DFT results

formula & case & theory & mean number of bonds to the surface [per molecule] & mean bond length from the molecule's O to the surface's Ag [Å] \\
\hline
clean Ag(111) & ordered monolayer of the phosphonic acid C2H7O3P (R-PO(OH)2 → RPO3H* + ½ H2, R = ethyl), 4.63 molecules/nm², 1 per cell & rev-vdW-DF2 & 3 & 2.35 \\